Crystal & Symmetry & System & Functional & Computed energy gap [eV] \\
\hline
TaWC2 & - & (11-20) film, about 7 Å thick, with Nb for the outermost Ta & HISS & 0.0 \\
Pt$_{3}$Sn$_{2}$SeS$_{9}$ & Cm & 2D form, 2-layer-thick film & r2SCAN+D3(BJ) & 1.2 \\
IrRhZnSn & F$\bar{4}$3m & (110)-oriented surface, 8.8 Å thick film & HSEsol & 0.0 \\
FeTaTe$_{3}$ & P2$_{1}$/m & 2D form, 2-layer-thick film & HSE06+D3(BJ) & 0.0 \\